DFT results

Formula; Symmetry; Theory; Result
Ba2CeBe2As4; C2/m; r²SCAN+rVV10; mean atomic volume 24.6 Å³/atom
In₅Sb; Amm2; r2SCAN; "CIE L* 93; a* 0.00; colour coordinate b* 0.00; C* 0.00"
KCuPuBr6; C2/c; r²SCAN+U+rVV10; calculated Eg (insulating spin channel) 2.39 eV
RbAlBr₆; P1; r²SCAN+rVV10; ΔHf -1.16 eV atom⁻¹